At the SOGGA level, SrLaCa2Au4Ga4 [C2/m] (remark: doubtful: it includes the strain energy of another functional's geometry) shows an alloy formation enthalpy from the P-3m1 parent compounds SrCaAu<sub>2</sub>Ga<sub>2</sub> and LaCaAu<sub>2</sub>Ga<sub>2</sub> of 6.130 meV/atom.